Calculated properties

formula	method	shortest distance across [Å]	interface dipole [eV]
Pnma TiB(001) on F-43m AlSb(100)	r²SCAN+rVV10	2.19	-0.346
tetragonal Ca4Bi2O (001) covered by rhombohedral PtCoO2 (0001)	r²SCAN+rVV10	2.62	2.54